1. α-cristobalite SiO2(101) with a single-silanol density of 4.9 nm⁻², reaction Mg-O-H* + LaCp3 → Mg-O-La(C5H5)2* + CpH (next cycle's ligand exchange; following O-H* + MgCp2 → O-Mg(C5H5)* + CpH and then O-Mg(C5H5)* + H2O → O-Mg(OH)* + CpH; the grafted Mg is bonded to two O and one OH of the surface), slab area 1.63 nm² per cell: rev-vdW-DF2//r²SCAN+rVV10 (remark: not checked against measurements; the reference surface relaxed to a lower form; the starting fragment isn't quite the equation's) adsorption energy prior to reaction (negative values indicate binding) -1.22 eV, ΔE_rxn (separated reactants → separated products) -1.04 eV, reaction energy from isolated reactants to adsorbed products (before desorption) -1.33 eV, energy change on desorption of the product molecule (adsorbed → gas) 0.29 eV